Computed values

Formula	Space group	Method	Average volume per atom [Å³ per atom]
Ga₂SSe₂	No. 9	PET-OMat-S (machine-learned potential)	25.4
Ge₂S₃Se	No. 8	r2SCAN+D3(BJ)	26.8